Computed values

formula  symmetry  functional  result
ScMgPdCu  P4/nmm  PBEsol  E_form -0.49 eV per atom
Be2HCl3  C2  r²SCAN+rVV10  magnetic moment 0.00 μB per atom